Relaxed structures from a DFT study of the reaction S-H* + SiH3(NiPr2) → S-SiH3* + HNiPr2 (first ligand exchange) on Ge(100)-(2×1), with one SH and one H on each dimer, and every SH on the same side of the row

They can include metastable forms and reference structures, such as a clean host or a free molecule. Learned potentials proposed many of the starting structures, and made any amorphous part.

A slab (C6Ge56H41NS4Si), relaxed in r2SCAN+rVV10 with the first 32 atoms held:
109
Lattice="11.3135 0 0 0 11.3135 0 0 0 30" pbc="T T F"
H 3.677 0.849 6.008
H 9.332 0.846 6.002
H 4.809 1.98 6.006
H 10.468 1.982 6.001
H 0.847 3.673 6.001
H 6.505 3.678 6.008
H 1.982 4.81 6.002
H 7.637 4.81 6.006
H 3.674 6.501 6
H 9.333 6.506 6.008
H 4.812 7.637 6.001
H 10.465 7.64 6.005
H 0.85 9.334 6.009
H 6.503 9.33 6.001
H 1.98 10.467 6.006
H 7.641 10.466 6
Ge 2.828 0 6.938
Ge 8.485 0 6.938
Ge 0 2.828 6.938
Ge 5.657 2.828 6.938
Ge 2.828 5.657 6.938
Ge 8.485 5.657 6.938
Ge 0 8.485 6.938
Ge 5.657 8.485 6.938
Ge 1.414 1.414 8.353
Ge 7.071 1.414 8.353
Ge 4.243 4.243 8.353
Ge 9.899 4.243 8.353
Ge 1.414 7.071 8.353
Ge 7.071 7.071 8.353
Ge 4.243 9.899 8.353
Ge 9.899 9.899 8.353
Ge 11.294 0.021 9.762
Ge 2.806 2.849 9.761
Ge 8.508 2.806 9.757
Ge 0.023 5.633 9.756
Ge 5.634 5.68 9.76
Ge 2.848 8.465 9.757
Ge 8.462 8.507 9.759
Ge 5.677 11.293 9.756
Ge 4.244 1.413 11.088
Ge 7.072 4.241 11.082
Ge 9.901 7.069 11.08
Ge 1.421 9.901 11.092
Ge 9.902 1.418 11.253
Ge 1.412 4.241 11.255
Ge 4.236 7.073 11.252
Ge 7.067 9.902 11.251
Ge 5.665 2.824 12.448
Ge 8.495 5.648 12.445
Ge 0.008 8.474 12.445
Ge 2.844 11.306 12.461
Ge 8.479 0.009 12.704
Ge -0.001 2.831 12.72
Ge 2.82 5.662 12.713
Ge 5.643 8.495 12.707
Ge 1.5 1.333 14
Ge 6.989 1.489 14.011
Ge 4.314 4.162 13.989
Ge 9.824 4.327 14.02
Ge 7.143 6.997 13.973
Ge 1.329 7.149 14.019
Ge 9.978 9.824 13.973
Ge 4.169 9.98 14.036
Ge 6.205 5.114 15.233
Ge 8.999 7.97 15.235
Ge 5.149 0.527 15.298
Ge 3.361 2.302 15.268
Ge 7.969 3.341 15.269
Ge 10.776 6.192 15.286
Ge 2.302 8.999 15.284
Ge 0.519 10.787 15.256
H 5.56 0.186 16.734
H 8.311 3 16.727
H 11.123 5.83 16.736
H 2.695 8.576 16.707
S 11.172 0.283 17.241
H 4.981 6.617 17.189
S 8.371 8.761 17.244
S 2.634 2.955 17.284
S 5.799 5.571 17.412
H 3.685 3.776 17.504
H 7.793 7.609 17.647
H 10.49 10.489 17.599
H 3.865 10.064 17.851
H 1.146 7.996 18.195
H 2.645 6.036 18.272
H 3.389 0.292 18.589
H 0.979 5.583 18.649
H 1.575 10.013 18.833
C 3.627 10.558 18.794
C 1.84 6.153 19
C 1.466 7.617 19.179
H 4.522 10.535 19.421
C 2.448 9.875 19.481
N 2.637 8.413 19.577
H 10.751 7.151 19.773
H 2.161 5.698 19.943
H 4.611 6.654 19.946
C 0.274 7.759 20.126
H 11.242 8.792 20.181
Si 3.849 7.746 20.609
H 1.895 0.295 20.655
C 2.153 10.558 20.818
H 4.798 8.83 20.951
H 0.541 7.429 21.134
H 1.329 10.078 21.345
H 3.033 10.531 21.466
H 3.324 7.175 21.884

A slab (C6Ge56H41NS4Si), relaxed in r2SCAN+rVV10 with the first 32 atoms held:
109
Lattice="11.3135 0 0 0 11.3135 0 0 0 30" pbc="T T F"
H 3.677 0.849 6.008
H 9.332 0.846 6.002
H 4.809 1.98 6.006
H 10.468 1.982 6.001
H 0.847 3.673 6.001
H 6.505 3.678 6.008
H 1.982 4.81 6.002
H 7.637 4.81 6.006
H 3.674 6.501 6
H 9.333 6.506 6.008
H 4.812 7.637 6.001
H 10.465 7.64 6.005
H 0.85 9.334 6.009
H 6.503 9.33 6.001
H 1.98 10.467 6.006
H 7.641 10.466 6
Ge 2.828 0 6.938
Ge 8.485 0 6.938
Ge 0 2.828 6.938
Ge 5.657 2.828 6.938
Ge 2.828 5.657 6.938
Ge 8.485 5.657 6.938
Ge 0 8.485 6.938
Ge 5.657 8.485 6.938
Ge 1.414 1.414 8.353
Ge 7.071 1.414 8.353
Ge 4.243 4.243 8.353
Ge 9.899 4.243 8.353
Ge 1.414 7.071 8.353
Ge 7.071 7.071 8.353
Ge 4.243 9.899 8.353
Ge 9.899 9.899 8.353
Ge 11.293 0.02 9.763
Ge 2.806 2.85 9.759
Ge 8.508 2.806 9.757
Ge 0.021 5.634 9.758
Ge 5.634 5.68 9.76
Ge 2.848 8.466 9.758
Ge 8.464 8.507 9.758
Ge 5.677 11.293 9.758
Ge 4.242 1.416 11.087
Ge 7.072 4.242 11.082
Ge 9.899 7.071 11.085
Ge 1.417 9.899 11.093
Ge 9.899 1.415 11.254
Ge 1.41 4.237 11.253
Ge 4.238 7.074 11.251
Ge 7.073 9.902 11.25
Ge 5.666 2.824 12.449
Ge 8.491 5.648 12.448
Ge 0.006 8.474 12.454
Ge 2.838 11.31 12.456
Ge 8.481 0.006 12.714
Ge 11.309 2.827 12.719
Ge 2.82 5.658 12.705
Ge 5.652 8.494 12.704
Ge 1.494 1.331 14.005
Ge 6.987 1.491 14.017
Ge 4.312 4.163 13.986
Ge 9.821 4.323 14.016
Ge 7.144 6.996 13.982
Ge 1.331 7.136 14.016
Ge 9.979 9.821 13.992
Ge 4.176 9.984 14.015
Ge 6.196 5.116 15.242
Ge 9.009 7.956 15.246
Ge 5.131 0.533 15.288
Ge 3.352 2.31 15.265
Ge 7.967 3.345 15.275
Ge 10.784 6.174 15.29
Ge 2.319 8.994 15.252
Ge 0.54 10.768 15.265
H 5.516 0.187 16.73
H 8.312 3.001 16.732
H 11.127 5.791 16.734
H 2.72 8.601 16.678
H 4.804 6.48 17.218
S 0.01 0.138 17.334
S 2.64 2.947 17.288
S 8.382 8.722 17.265
S 5.769 5.559 17.422
H 3.713 3.734 17.521
H 7.72 7.598 17.614
H 10.617 10.343 17.63
H 4.735 9.266 17.789
H 1.47 7.048 18.041
H 0.261 8.233 18.57
H 2.44 9.277 18.626
C 4.897 9.619 18.811
C 1.12 7.639 18.889
H 5.913 10.011 18.87
H 4.212 10.45 19.002
H 2.722 5.207 19.42
C 2.221 8.552 19.417
H 5.503 7.745 19.583
H 0.761 6.948 19.659
N 3.447 7.771 19.657
C 4.731 8.489 19.817
Si 3.345 6.189 20.346
H 0.761 9.813 20.395
H 4.739 5.767 20.627
C 1.716 9.336 20.63
H 2.411 10.122 20.922
C 5.018 8.978 21.24
H 6.055 9.315 21.318
H 1.568 8.672 21.485
H 4.375 9.812 21.523
H 2.567 6.116 21.617
H 4.872 8.175 21.966

A slab (C6Ge56H41NS4Si), relaxed in r2SCAN+rVV10 with the first 32 atoms held:
109
Lattice="11.3135 0 0 0 11.3135 0 0 0 30" pbc="T T F"
H 3.677 0.849 6.008
H 9.332 0.846 6.002
H 4.809 1.98 6.006
H 10.468 1.982 6.001
H 0.847 3.673 6.001
H 6.505 3.678 6.008
H 1.982 4.81 6.002
H 7.637 4.81 6.006
H 3.674 6.501 6
H 9.333 6.506 6.008
H 4.812 7.637 6.001
H 10.465 7.64 6.005
H 0.85 9.334 6.009
H 6.503 9.33 6.001
H 1.98 10.467 6.006
H 7.641 10.466 6
Ge 2.828 0 6.938
Ge 8.485 0 6.938
Ge 0 2.828 6.938
Ge 5.657 2.828 6.938
Ge 2.828 5.657 6.938
Ge 8.485 5.657 6.938
Ge 0 8.485 6.938
Ge 5.657 8.485 6.938
Ge 1.414 1.414 8.353
Ge 7.071 1.414 8.353
Ge 4.243 4.243 8.353
Ge 9.899 4.243 8.353
Ge 1.414 7.071 8.353
Ge 7.071 7.071 8.353
Ge 4.243 9.899 8.353
Ge 9.899 9.899 8.353
Ge 11.292 0.021 9.762
Ge 8.505 2.807 9.759
Ge 2.806 2.85 9.76
Ge 0.022 5.635 9.757
Ge 5.634 5.679 9.76
Ge 2.849 8.462 9.756
Ge 8.463 8.509 9.759
Ge 5.679 11.295 9.759
Ge 4.245 1.419 11.089
Ge 7.068 4.241 11.088
Ge 9.899 7.071 11.083
Ge 1.415 9.895 11.086
Ge 9.896 1.415 11.254
Ge 1.413 4.242 11.253
Ge 4.238 7.07 11.253
Ge 7.073 9.905 11.253
Ge 8.491 5.649 12.446
Ge 2.839 11.305 12.446
Ge 5.656 2.832 12.465
Ge 0.003 8.477 12.45
Ge 8.483 0.006 12.72
Ge 11.306 2.832 12.712
Ge 2.822 5.656 12.715
Ge 5.653 8.492 12.703
Ge 1.49 1.329 13.983
Ge 6.991 1.498 14.023
Ge 4.313 4.172 14.022
Ge 9.819 4.325 14.017
Ge 7.149 6.999 13.978
Ge 1.328 7.143 14.013
Ge 9.982 9.819 13.996
Ge 4.166 9.974 14.012
Ge 5.145 0.509 15.285
Ge 3.366 2.269 15.254
Ge 7.966 3.354 15.286
Ge 6.205 5.135 15.263
Ge 10.773 6.19 15.278
Ge 8.997 7.97 15.258
Ge 2.306 9 15.261
Ge 0.529 10.787 15.265
H 5.515 0.162 16.733
H 8.325 3 16.736
H 11.126 5.804 16.723
H 2.712 8.585 16.679
H 1.926 3.655 17.089
H 4.928 6.635 17.189
S 11.139 0.085 17.301
S 8.391 8.704 17.279
S 2.829 2.707 17.403
S 5.826 5.655 17.423
H 0.844 0.96 17.479
H 7.592 7.641 17.526
H 2.103 6.481 17.786
H 4.04 9.997 18.068
H 1.916 8.795 18.608
H 2.736 11.061 18.628
C 1.778 6.304 18.814
H 1.462 5.262 18.901
C 3.415 10.26 18.924
H 0.901 6.925 19.01
H 5.995 8.826 19.295
C 2.611 9.06 19.413
H 3.711 5.861 19.545
N 3.503 7.909 19.632
H 4.065 10.66 19.709
C 2.909 6.565 19.8
Si 5.093 8.151 20.265
H 1.203 10.362 20.408
H 5.631 6.801 20.561
C 1.772 9.457 20.63
H 1.059 8.68 20.901
C 2.475 6.228 21.23
H 2.243 5.163 21.307
H 1.589 6.784 21.534
H 5.142 8.961 21.517
H 2.412 9.652 21.494
H 3.274 6.448 21.94

A slab (C6Ge56H41NS4Si), relaxed in r2SCAN+rVV10 with the first 32 atoms held:
109
Lattice="11.3135 0 0 0 11.3135 0 0 0 30" pbc="T T F"
H 3.677 0.849 6.008
H 9.332 0.846 6.002
H 4.809 1.98 6.006
H 10.468 1.982 6.001
H 0.847 3.673 6.001
H 6.505 3.678 6.008
H 1.982 4.81 6.002
H 7.637 4.81 6.006
H 3.674 6.502 6
H 9.333 6.506 6.008
H 4.812 7.638 6.001
H 10.465 7.64 6.005
H 0.85 9.334 6.009
H 6.503 9.33 6.001
H 1.98 10.467 6.006
H 7.641 10.466 6
Ge 2.828 0 6.938
Ge 8.485 0 6.938
Ge 0 2.828 6.938
Ge 5.657 2.828 6.938
Ge 2.828 5.657 6.938
Ge 8.485 5.657 6.938
Ge 0 8.485 6.938
Ge 5.657 8.485 6.938
Ge 1.414 1.414 8.353
Ge 7.071 1.414 8.353
Ge 4.243 4.243 8.353
Ge 9.899 4.243 8.353
Ge 1.414 7.071 8.353
Ge 7.071 7.071 8.353
Ge 4.243 9.899 8.353
Ge 9.899 9.899 8.353
Ge 11.294 0.021 9.763
Ge 2.806 2.85 9.761
Ge 8.508 2.807 9.756
Ge 0.022 5.634 9.757
Ge 5.634 5.681 9.761
Ge 2.848 8.465 9.756
Ge 8.462 8.507 9.761
Ge 5.678 11.292 9.757
Ge 4.243 1.412 11.087
Ge 7.074 4.244 11.081
Ge 9.901 7.07 11.083
Ge 1.418 9.898 11.091
Ge 9.9 1.417 11.253
Ge 1.411 4.242 11.254
Ge 4.237 7.075 11.253
Ge 7.067 9.901 11.252
Ge 5.666 2.825 12.443
Ge 8.495 5.648 12.449
Ge 0.007 8.475 12.449
Ge 2.843 11.302 12.458
Ge 8.479 0.008 12.707
Ge 11.31 2.832 12.717
Ge 2.817 5.665 12.711
Ge 5.644 8.495 12.712
Ge 1.497 1.331 13.99
Ge 6.988 1.492 14.007
Ge 4.314 4.164 13.98
Ge 9.825 4.327 14.023
Ge 7.145 6.997 13.979
Ge 1.329 7.15 14.023
Ge 9.976 9.822 13.979
Ge 4.167 9.98 14.038
Ge 6.202 5.111 15.233
Ge 9.003 7.966 15.245
Ge 5.142 0.535 15.289
Ge 3.354 2.306 15.253
Ge 7.969 3.341 15.27
Ge 10.781 6.188 15.292
Ge 2.304 9 15.292
Ge 0.52 10.789 15.256
H 5.554 0.198 16.726
H 8.307 2.996 16.727
H 11.131 5.828 16.742
H 2.689 8.57 16.717
S 11.194 0.299 17.241
H 4.906 6.559 17.183
S 2.62 2.975 17.259
S 8.377 8.744 17.257
S 5.784 5.562 17.41
H 3.671 3.798 17.47
H 7.724 7.619 17.619
H 10.549 10.496 17.636
H 2.213 6.351 17.825
H 4.033 10.141 17.951
H 3.09 0.233 18.484
H 1.665 9.59 18.491
C 3.511 10.589 18.798
C 2.1 6.076 18.877
H 1.276 5.364 18.957
H 3.012 5.565 19.196
H 5.539 8.478 19.202
C 2.403 9.679 19.3
H 0.924 7.78 19.374
N 2.903 8.319 19.561
H 4.251 10.8 19.577
C 1.844 7.307 19.739
Si 4.495 8.07 20.178
H 1.343 11.309 20.242
H 4.655 6.621 20.442
C 1.695 10.308 20.5
H 0.83 9.72 20.809
C 1.617 6.901 21.197
H 0.747 6.247 21.283
H 2.377 10.389 21.349
H 4.79 8.803 21.444
H 2.48 6.353 21.581
H 1.457 7.772 21.832

A slab (Ge56H26S4Si), relaxed in r2SCAN+rVV10 with the first 32 atoms held:
87
Lattice="11.3135 0 0 0 11.3135 0 0 0 30" pbc="T T F"
H 3.677 0.849 6.008
H 9.332 0.846 6.002
H 4.809 1.98 6.006
H 10.468 1.982 6.001
H 0.847 3.673 6.001
H 6.505 3.678 6.008
H 1.982 4.81 6.002
H 7.637 4.81 6.006
H 3.674 6.501 6
H 9.333 6.506 6.008
H 4.812 7.637 6.001
H 10.465 7.64 6.005
H 0.85 9.334 6.009
H 6.503 9.33 6.001
H 1.98 10.467 6.006
H 7.641 10.466 6
Ge 2.828 0 6.938
Ge 8.485 0 6.938
Ge 0 2.828 6.938
Ge 5.657 2.828 6.938
Ge 2.828 5.657 6.938
Ge 8.485 5.657 6.938
Ge 0 8.485 6.938
Ge 5.657 8.485 6.938
Ge 1.414 1.414 8.353
Ge 7.071 1.414 8.353
Ge 4.243 4.243 8.353
Ge 9.899 4.243 8.353
Ge 1.414 7.071 8.353
Ge 7.071 7.071 8.353
Ge 4.243 9.899 8.353
Ge 9.899 9.899 8.353
Ge 11.292 0.021 9.761
Ge 8.507 2.807 9.757
Ge 2.809 2.852 9.759
Ge 0.023 5.636 9.757
Ge 5.635 5.678 9.763
Ge 2.848 8.466 9.759
Ge 8.461 8.505 9.758
Ge 5.675 11.292 9.757
Ge 4.243 1.416 11.088
Ge 7.073 4.24 11.09
Ge 9.899 7.069 11.085
Ge 1.416 9.901 11.091
Ge 7.056 9.888 11.248
Ge 9.899 1.416 11.251
Ge 1.425 4.254 11.251
Ge 4.238 7.073 11.255
Ge 0.006 8.475 12.45
Ge 5.665 2.821 12.458
Ge 8.493 5.65 12.455
Ge 2.838 11.311 12.457
Ge 0.011 2.841 12.695
Ge 2.831 5.669 12.728
Ge 5.641 8.483 12.725
Ge 8.468 11.306 12.688
Ge 1.495 1.355 13.987
Ge 6.989 1.462 14.003
Ge 4.327 4.165 14.012
Ge 9.85 4.324 14.003
Ge 7.143 6.983 14.007
Ge 1.333 7.16 14.033
Ge 9.958 9.823 13.968
Ge 4.155 9.982 14.035
Ge 8.031 3.282 15.244
Ge 6.274 5.04 15.246
Ge 9.015 7.958 15.247
Ge 0.481 10.828 15.229
Ge 5.133 0.522 15.294
Ge 3.358 2.302 15.271
Ge 10.792 6.181 15.291
Ge 2.249 9.065 15.269
H 3.345 6.319 16.397
H 5.052 8.036 16.453
H 5.507 0.16 16.738
H 8.366 2.948 16.703
H 11.146 5.819 16.741
H 2.55 8.762 16.748
Si 4.46 6.893 17.195
S 11.226 0.237 17.268
S 2.675 2.9 17.317
S 8.433 8.71 17.282
S 5.947 5.388 17.46
H 3.802 3.598 17.575
H 10.578 10.418 17.608
H 7.932 7.526 17.692
H 3.981 7.325 18.527

A slab (Ge56H26S4Si), relaxed in r2SCAN+rVV10 with the first 32 atoms held:
87
Lattice="11.3135 0 0 0 11.3135 0 0 0 30" pbc="T T F"
H 3.677 0.849 6.008
H 9.332 0.846 6.002
H 4.809 1.98 6.006
H 10.468 1.982 6.001
H 0.847 3.673 6.001
H 6.505 3.678 6.008
H 1.982 4.81 6.002
H 7.637 4.81 6.006
H 3.674 6.501 6
H 9.333 6.506 6.008
H 4.812 7.637 6.001
H 10.465 7.64 6.005
H 0.85 9.334 6.009
H 6.503 9.33 6.001
H 1.98 10.467 6.006
H 7.641 10.466 6
Ge 2.828 0 6.938
Ge 8.485 0 6.938
Ge 0 2.828 6.938
Ge 5.657 2.828 6.938
Ge 2.828 5.657 6.938
Ge 8.485 5.657 6.938
Ge 0 8.485 6.938
Ge 5.657 8.485 6.938
Ge 1.414 1.414 8.353
Ge 7.071 1.414 8.353
Ge 4.243 4.243 8.353
Ge 9.899 4.243 8.353
Ge 1.414 7.071 8.353
Ge 7.071 7.071 8.353
Ge 4.243 9.899 8.353
Ge 9.899 9.899 8.353
Ge 11.292 0.022 9.76
Ge 8.504 2.809 9.758
Ge 2.809 2.852 9.759
Ge 0.024 5.636 9.756
Ge 5.635 5.678 9.764
Ge 2.85 8.463 9.76
Ge 8.461 8.505 9.758
Ge 5.675 11.293 9.757
Ge 4.246 1.419 11.09
Ge 7.071 4.241 11.095
Ge 9.899 7.068 11.083
Ge 1.417 9.9 11.088
Ge 9.896 1.416 11.249
Ge 7.055 9.889 11.248
Ge 1.427 4.256 11.251
Ge 4.239 7.07 11.259
Ge 0.007 8.474 12.446
Ge 5.661 2.825 12.467
Ge 8.494 5.652 12.456
Ge 2.84 11.309 12.452
Ge 0.007 2.844 12.688
Ge 2.835 5.665 12.735
Ge 5.642 8.483 12.727
Ge 8.466 11.307 12.688
Ge 1.497 1.361 13.971
Ge 6.989 1.464 14.008
Ge 4.331 4.167 14.034
Ge 9.851 4.325 14.002
Ge 7.145 6.984 14.008
Ge 1.332 7.159 14.032
Ge 9.956 9.819 13.963
Ge 4.157 9.984 14.035
Ge 8.034 3.284 15.246
Ge 0.487 10.827 15.207
Ge 5.133 0.522 15.299
Ge 3.353 2.299 15.278
Ge 6.284 5.047 15.261
Ge 10.792 6.181 15.291
Ge 9.016 7.959 15.25
Ge 2.252 9.062 15.268
H 3.364 6.306 16.421
H 5.039 8.047 16.459
H 5.506 0.152 16.741
H 8.377 2.947 16.703
H 11.149 5.817 16.739
H 2.543 8.767 16.751
S 11.218 0.27 17.241
Si 4.48 6.891 17.21
S 2.76 3.011 17.315
S 8.459 8.714 17.289
S 5.995 5.419 17.466
H 2.04 1.908 17.606
H 7.902 7.546 17.675
H 10.777 10.394 17.698
H 4.003 7.324 18.543

A slab (Ge56H26S4Si), relaxed in r2SCAN+rVV10 with the first 32 atoms held:
87
Lattice="11.3135 0 0 0 11.3135 0 0 0 30" pbc="T T F"
H 3.677 0.849 6.008
H 9.332 0.846 6.002
H 4.809 1.98 6.006
H 10.468 1.982 6.001
H 0.847 3.673 6.001
H 6.505 3.678 6.008
H 1.982 4.81 6.002
H 7.637 4.81 6.006
H 3.674 6.501 6
H 9.333 6.506 6.008
H 4.812 7.637 6.001
H 10.465 7.64 6.005
H 0.85 9.334 6.009
H 6.503 9.33 6.001
H 1.98 10.467 6.006
H 7.641 10.466 6
Ge 2.828 0 6.938
Ge 8.485 0 6.938
Ge 0 2.828 6.938
Ge 5.657 2.828 6.938
Ge 2.828 5.657 6.938
Ge 8.485 5.657 6.938
Ge 0 8.485 6.938
Ge 5.657 8.485 6.938
Ge 1.414 1.414 8.353
Ge 7.071 1.414 8.353
Ge 4.243 4.243 8.353
Ge 9.899 4.243 8.353
Ge 1.414 7.071 8.353
Ge 7.071 7.071 8.353
Ge 4.243 9.899 8.353
Ge 9.899 9.899 8.353
Ge 11.292 0.022 9.759
Ge 8.503 2.811 9.759
Ge 2.809 2.852 9.759
Ge 0.022 5.636 9.756
Ge 5.635 5.678 9.764
Ge 2.853 8.462 9.759
Ge 8.462 8.504 9.759
Ge 5.676 11.291 9.756
Ge 4.246 1.417 11.086
Ge 7.071 4.245 11.098
Ge 9.897 7.066 11.086
Ge 1.419 9.9 11.084
Ge 9.897 1.417 11.247
Ge 1.427 4.257 11.249
Ge 7.054 9.884 11.248
Ge 4.242 7.07 11.261
Ge 0.011 8.473 12.441
Ge 2.841 11.308 12.448
Ge 5.659 2.824 12.462
Ge 8.487 5.661 12.468
Ge 0.007 2.845 12.686
Ge 2.834 5.665 12.733
Ge 5.647 8.477 12.735
Ge 8.466 11.305 12.682
Ge 1.497 1.36 13.966
Ge 6.99 1.464 14
Ge 4.333 4.167 14.028
Ge 9.847 4.322 14
Ge 7.144 6.986 14.042
Ge 1.337 7.164 14.031
Ge 9.961 9.82 13.954
Ge 4.154 9.981 14.032
Ge 8.032 3.28 15.246
Ge 0.483 10.834 15.205
Ge 5.128 0.527 15.286
Ge 3.348 2.304 15.273
Ge 6.274 5.035 15.275
Ge 10.802 6.173 15.287
Ge 9.045 7.956 15.259
Ge 2.249 9.068 15.273
H 3.354 6.335 16.419
H 5.078 8.016 16.5
H 5.507 0.157 16.73
H 8.378 2.933 16.699
H 11.156 5.817 16.738
H 2.547 8.774 16.754
H 8.011 9.672 17.088
S 11.186 0.28 17.227
Si 4.485 6.862 17.229
S 2.754 2.992 17.317
S 8.653 8.533 17.403
S 5.939 5.334 17.471
H 2.01 1.898 17.581
H 10.634 10.423 17.617
H 4.007 7.29 18.563

A slab (Ge56H26S4Si), relaxed in r2SCAN+rVV10 with the first 32 atoms held:
87
Lattice="11.3135 0 0 0 11.3135 0 0 0 30" pbc="T T F"
H 3.677 0.849 6.008
H 9.332 0.846 6.002
H 4.809 1.98 6.006
H 10.468 1.982 6.001
H 0.847 3.673 6.001
H 6.505 3.678 6.008
H 1.982 4.81 6.002
H 7.637 4.81 6.006
H 3.674 6.502 6
H 9.333 6.506 6.008
H 4.812 7.638 6.001
H 10.465 7.64 6.005
H 0.85 9.334 6.009
H 6.503 9.33 6.001
H 1.98 10.467 6.006
H 7.641 10.466 6
Ge 2.828 0 6.938
Ge 8.485 0 6.938
Ge 0 2.828 6.938
Ge 5.657 2.828 6.938
Ge 2.828 5.657 6.938
Ge 8.485 5.657 6.938
Ge 0 8.485 6.938
Ge 5.657 8.485 6.938
Ge 1.414 1.414 8.353
Ge 7.071 1.414 8.353
Ge 4.243 4.243 8.353
Ge 9.899 4.243 8.353
Ge 1.414 7.071 8.353
Ge 7.071 7.071 8.353
Ge 4.243 9.899 8.353
Ge 9.899 9.899 8.353
Ge 11.292 0.021 9.76
Ge 8.507 2.807 9.757
Ge 2.809 2.852 9.758
Ge 0.023 5.636 9.757
Ge 5.635 5.678 9.763
Ge 2.848 8.466 9.759
Ge 8.461 8.505 9.758
Ge 5.675 11.292 9.757
Ge 4.243 1.417 11.087
Ge 7.073 4.24 11.089
Ge 9.899 7.069 11.084
Ge 1.416 9.901 11.091
Ge 7.056 9.888 11.247
Ge 9.899 1.416 11.25
Ge 1.426 4.254 11.25
Ge 4.239 7.073 11.255
Ge 0.007 8.475 12.449
Ge 5.664 2.822 12.456
Ge 8.493 5.65 12.454
Ge 2.838 11.311 12.455
Ge 0.01 2.841 12.694
Ge 2.831 5.669 12.727
Ge 5.641 8.483 12.724
Ge 8.468 11.306 12.686
Ge 1.495 1.355 13.984
Ge 6.989 1.462 14.001
Ge 4.327 4.164 14.011
Ge 9.85 4.324 14.001
Ge 7.143 6.983 14.005
Ge 1.334 7.16 14.032
Ge 9.958 9.823 13.966
Ge 4.155 9.982 14.032
Ge 8.031 3.281 15.242
Ge 6.274 5.039 15.244
Ge 9.015 7.958 15.245
Ge 0.481 10.828 15.226
Ge 5.133 0.522 15.292
Ge 3.357 2.301 15.269
Ge 10.792 6.181 15.29
Ge 2.249 9.066 15.267
H 3.329 6.313 16.427
H 5.046 8.021 16.414
H 5.506 0.16 16.737
H 8.366 2.948 16.701
H 11.143 5.82 16.74
H 2.551 8.764 16.746
Si 4.463 6.896 17.191
S 11.226 0.239 17.265
S 2.676 2.899 17.315
S 8.435 8.71 17.281
S 5.95 5.392 17.457
H 3.801 3.602 17.57
H 10.583 10.417 17.607
H 7.938 7.525 17.692
H 4.013 7.359 18.523

A slab (Ge56H26S4Si), relaxed in r2SCAN+rVV10 with the first 32 atoms held:
87
Lattice="11.3135 0 0 0 11.3135 0 0 0 30" pbc="T T F"
H 3.677 0.849 6.008
H 9.332 0.846 6.002
H 4.809 1.98 6.006
H 10.468 1.982 6.001
H 0.847 3.673 6.001
H 6.505 3.678 6.008
H 1.982 4.81 6.002
H 7.637 4.81 6.006
H 3.674 6.502 6
H 9.333 6.506 6.008
H 4.812 7.638 6.001
H 10.465 7.64 6.005
H 0.85 9.334 6.009
H 6.503 9.33 6.001
H 1.98 10.467 6.006
H 7.641 10.466 6
Ge 2.828 0 6.938
Ge 8.485 0 6.938
Ge 0 2.828 6.938
Ge 5.657 2.828 6.938
Ge 2.828 5.657 6.938
Ge 8.485 5.657 6.938
Ge 0 8.485 6.938
Ge 5.657 8.485 6.938
Ge 1.414 1.414 8.353
Ge 7.071 1.414 8.353
Ge 4.243 4.243 8.353
Ge 9.899 4.243 8.353
Ge 1.414 7.071 8.353
Ge 7.071 7.071 8.353
Ge 4.243 9.899 8.353
Ge 9.899 9.899 8.353
Ge 11.292 0.021 9.761
Ge 8.507 2.807 9.757
Ge 2.808 2.852 9.759
Ge 0.023 5.636 9.757
Ge 5.635 5.678 9.763
Ge 2.848 8.466 9.759
Ge 8.462 8.504 9.759
Ge 5.675 11.292 9.757
Ge 4.244 1.417 11.087
Ge 7.073 4.24 11.089
Ge 9.9 7.07 11.085
Ge 1.416 9.901 11.092
Ge 7.056 9.888 11.247
Ge 9.899 1.417 11.251
Ge 1.426 4.255 11.251
Ge 4.238 7.073 11.255
Ge 5.665 2.822 12.457
Ge 8.494 5.649 12.454
Ge 0.008 8.474 12.451
Ge 2.838 11.311 12.456
Ge 0.01 2.841 12.694
Ge 2.831 5.67 12.728
Ge 5.64 8.483 12.725
Ge 8.468 11.306 12.686
Ge 1.494 1.355 13.984
Ge 6.989 1.462 14.002
Ge 4.327 4.165 14.011
Ge 9.85 4.325 14.003
Ge 7.143 6.983 14.004
Ge 1.334 7.16 14.036
Ge 9.958 9.823 13.967
Ge 4.155 9.983 14.035
Ge 8.03 3.282 15.242
Ge 6.274 5.04 15.243
Ge 9.013 7.958 15.245
Ge 0.479 10.829 15.228
Ge 5.134 0.523 15.294
Ge 3.356 2.302 15.269
Ge 10.792 6.181 15.293
Ge 2.248 9.067 15.27
H 5.028 7.999 16.386
H 3.306 6.299 16.48
H 5.507 0.165 16.74
H 8.364 2.951 16.702
H 11.143 5.82 16.743
H 2.549 8.766 16.75
Si 4.462 6.892 17.201
S 11.221 0.243 17.265
S 2.67 2.899 17.314
S 8.422 8.711 17.277
S 5.958 5.395 17.457
H 3.802 3.586 17.58
H 10.556 10.433 17.602
H 7.909 7.529 17.681
H 4.047 7.38 18.535
